Crystal  Space group  Case  experiment  Functional  Remark  Result
rutile TiO2  -  rhenium incorporated on the titanium sublattice (ReTi), 1/16 substitution  undoped TiO2 (rutile, P42/mnm): band gap 3.0 eV (direct)  GW (G0W0 from r2SCAN)  doubtful  computed largest energy gap near the Fermi level 1.531 eV
Ca3HfZr2N6  C2/m, #12  arsenic incorporated on the nitrogen sublattice (AsN) (next to 3 Ca, 2 Hf and 1 Zr), 1/18 substitution  -  RS-DDH  -  computed largest energy gap near the Fermi level 0.976 eV; computed occupied-unoccupied gap 0.976 eV
TiPtO4  I4_1md, #109  nitrogen incorporated on the oxygen sublattice (NO) (next to 2 Pt and 1 Ti), 1/24 substitution  -  r2SCAN+D3(BJ)-ATM  -  computed largest energy gap near the Fermi level 1.030 eV; computed occupied-unoccupied gap 1.030 eV
LiAlMo2O8  P-1  -  -  HSE06 hybrid DFT  -  computed largest energy gap near the Fermi level 5.329 eV; computed occupied-unoccupied gap 5.329 eV
ordered In0.625Al0.375P  Cm, #8  neutral copper interstitial (Cu_i), supercell size: 32 atoms  -  GAM  -  computed largest energy gap near the Fermi level 0.777 eV; computed occupied-unoccupied gap 0.000 eV
beta1-K2ThF6  -  oxygen incorporated on the fluorine sublattice (OF) (10-fold site), dopant: O, 8.33%  -  r2SCAN meta-GGA  doubtful  computed largest energy gap near the Fermi level 4.043 eV
SrRuIrO6  P312, #149  -  -  HSE06 hybrid DFT  doubtful  computed largest energy gap near the Fermi level 1.524 eV; computed occupied-unoccupied gap 1.524 eV; largest local spin magnetic moment μ_spin 1.981 μ_B
Sc7AlN8  Pmmm  neutral Sc vacancy (site 1 of 4), 32-atom cell  -  DD-PBE0  doubtful: the moment doesn't fit the electron count, so bands are partly filled on this k-mesh  computed largest energy gap near the Fermi level 0.334 eV; computed occupied-unoccupied gap 0.000 eV; total magnetization of the cell 1.75 μ_B; largest local spin magnetic moment μ_spin 0.343 μ_B
MgSc2SnN4  Pmm2, #25  -  -  HISS  -  computed largest energy gap near the Fermi level 2.587 eV; computed occupied-unoccupied gap 2.587 eV
Cu2CdSiS2Te2  C2, #5  phosphorus incorporated on the tellurium sublattice (PTe), 1/8 substitution  -  HSE06 hybrid DFT  -  computed largest energy gap near the Fermi level 1.639 eV; computed occupied-unoccupied gap 0.000 eV
PbBrI  R-3m, #166  neutral interstitial lead (Pb_i), supercell size: 24 atoms  -  DD-RSH-CAM  doubtful  computed largest energy gap near the Fermi level 1.615 eV
Ra2CdBi2  Ibam  neutral Bi vacancy, 30-atom cell  -  HSE06 hybrid DFT  -  computed largest energy gap near the Fermi level 0.616 eV; computed occupied-unoccupied gap 0.000 eV
Rb2Mn3Se4  Ibam, #72  neutral interstitial rubidium (Rb_i), supercell size: 36 atoms  -  HSE12s  not the ground state  computed largest energy gap near the Fermi level 2.035 eV; computed occupied-unoccupied gap 0.115 eV; total magnetization of the cell 59 μ_B; largest local spin magnetic moment μ_spin 4.616 μ_B
Ca3MgO4  Cmmm  Sb substituting for Mg, 1 in 4  -  r2SCAN meta-GGA  -  computed largest energy gap near the Fermi level 2.050 eV; computed occupied-unoccupied gap 0.000 eV
wurtz-stannite Cu2HgSiS4  -  ruthenium incorporated on the silicon sublattice (RuSi), 1/4 substitution  -  HSE06 hybrid DFT  -  computed largest energy gap near the Fermi level 1.354 eV; computed occupied-unoccupied gap 1.354 eV
CsNO2  P3_121, #152  rubidium incorporated on the cesium sublattice (RbCs), 1/9 substitution  -  HSE06 hybrid DFT  -  computed largest energy gap near the Fermi level 4.286 eV; computed occupied-unoccupied gap 4.286 eV